Calculated properties

When 1T-platinum diselenide (space group P$\bar{3}$m1, no. 164) is calculated with r2SCAN (remark: doubtful), the density of states within about 0.2 eV of the Fermi energy is 0.184 states/eV per atom and the mean Fermi velocity ⟨v$_{F}$⟩ is 3.835 10⁵ m/s.

When monoclinic Ni$_{2}$TaTiSi$_{4}$ (space group P2/m, no. 10) is calculated with vdW-DF-cx, the density of states within about 0.2 eV of the Fermi energy is 0.523 states/eV per atom.

We ran PBE on hexagonal tungsten mononitride (WN) (space group P$\bar{6}$2m, no. 189) and found that its density of states within about 0.2 eV of the Fermi energy is 0.812 states/eV per atom.

We ran PBE on orthorhombic AlCuNi (space group Imm2, no. 44) and found that its density of states within about 0.2 eV of the Fermi energy is 0.474 states/eV per atom and its mean Fermi velocity ⟨v$_{F}$⟩ is 6.218 10⁵ m/s.

We ran LAK on orthorhombic Ti$_{2}$ZrN$_{3}$ (space group Immm, no. 71) and found that its density of states within about 0.2 eV of the Fermi energy is 0.394 states/eV per atom.

Measurements on unstrained MnS (α, Fm-3m) find an ordered moment of 5 μB (for Mn, low temperature, neutron diffraction). We ran revPBE on rock-salt manganese sulfide (-2.4% biaxial strain in the (001) plane) (remark: not the ground state) and found that its density of states within about 0.2 eV of the Fermi energy is 0.519 states/eV per atom, its mean Fermi velocity ⟨v$_{F}$⟩ is 5.603 10⁵ m/s, its spin polarization around the Fermi energy is -6.82 % and its largest local spin magnetic moment μ$_{spin}$ is 4.071 Bohr magnetons.

When tetragonal RuW (space group P4/mmm, no. 123) (on the lattice of NbRu) is calculated with r2SCAN, the density of states within about 0.2 eV of the Fermi energy is 1.431 states/eV per atom and the mean Fermi velocity ⟨v$_{F}$⟩ is 4.027 10⁵ m/s.

We ran optB88-vdW on trigonal VSiC$_{2}$ (space group P3m1, no. 156) (remark: doubtful) and found that its density of states within about 0.2 eV of the Fermi energy is 0.253 states/eV per atom.

When orthorhombic Bi$_{2}$Ta$_{3}$Sc$_{3}$ (space group Amm2, no. 38) (at 2 GPa) is calculated with LDA, the density of states within about 0.2 eV of the Fermi energy is 1.000 states/eV per atom.

When trigonal NiCo$_{2}$Si$_{6}$ (space group P$\bar{3}$m1, no. 164) (at 4 GPa) is calculated with PBEsol, the density of states within about 0.2 eV of the Fermi energy is 0.213 states/eV per atom.

We ran LDA on hexagonal NiRh$_{5}$ (space group P$\bar{6}$m2, no. 187) and found that its density of states within about 0.2 eV of the Fermi energy is 1.738 states/eV per atom.

When tetragonal Ni$_{3}$Ru$_{3}$ZrSc (space group P$\bar{4}$m2, no. 115) (+0.8% uniaxial strain along [110]) is calculated with optB88-vdW, the density of states within about 0.2 eV of the Fermi energy is 0.990 states/eV per atom.

When cubic Zn$_{3}$Zr (space group Pm$\bar{3}$m, no. 221) is calculated with LDA, the density of states within about 0.2 eV of the Fermi energy is 0.632 states/eV per atom, the mean Fermi velocity ⟨v$_{F}$⟩ is 4.371 10⁵ m/s, the Voigt–Reuss–Hill shear modulus is 55.45 GPa, the VRH Young's modulus is 144.3 GPa, the elastic stiffness coefficient c$_{11}$ is 161.9 GPa and the elastic stiffness coefficient c$_{12}$ is 100.7 GPa.

We ran LDA on trigonal TiZrHfN$_{3}$ (space group P3m1, no. 156) and found that its density of states within about 0.2 eV of the Fermi energy is 0.350 states/eV per atom.

When cubic AgLi$_{3}$ (space group Fm$\bar{3}$m, no. 225) is calculated with PBE, the density of states within about 0.2 eV of the Fermi energy is 0.376 states/eV per atom and the mean Fermi velocity ⟨v$_{F}$⟩ is 7.585 10⁵ m/s.

When cubic HgNa$_{3}$ (space group Fm$\bar{3}$m, no. 225) (at 6 GPa) is calculated with LDA, the density of states within about 0.2 eV of the Fermi energy is 0.377 states/eV per atom and the mean Fermi velocity ⟨v$_{F}$⟩ is 8.525 10⁵ m/s.